| Formula | Space group | Case | Theory | Result |
|---|---|---|---|---|
| Ga3AlAs3P | R3m | - | HSE06 hybrid DFT | formation energy -0.51 eV per atom |
| TiAl<sub>2</sub>Si<sub>2</sub> | P-3m1 | at the lattice parameters of ScAl<sub>2</sub>Si<sub>2</sub> | DFT (PBEsol) | resistivity times mean free path, ρλ (along c) 45.46 10⁻¹⁶ Ω m² |